DFT-r2SCAN predicts that a neutral Sn vacancy defect (VSn) in C2Nb4SSn in P-6m2 (32-atom host supercell) has a mean radial shift ⟨Δr⟩ of the defect's first neighbours (negative if inward) of 0.001 Å and a largest displacement magnitude among host-lattice atoms of 0.071 Å.